Calculated properties

Calculations on Ca2Au2Ge (C2/c) with r2SCAN yield an E_f of -0.74 eV/atom.